Compound; Case; Theory; Distance between the Mo-Mo neighbours that the load stretches most (at 0% strain) [Å]; Largest void radius at 0% strain (measured to the nearest nucleus) [angstrom]
Σ9 (114)[11̄0] symmetric tilt bicrystal of bcc Mo with interstitial O at the grain boundary; one O atom per 0.21 nm² of GB area, tension normal to the GB at 0 K, lateral lattice parameters fixed, 36-site bicrystal, minimum width 4.5 Å, GB spacing 14 Å, strain relative to the length of the clean bicrystal; r2SCAN; 2.87; 2.1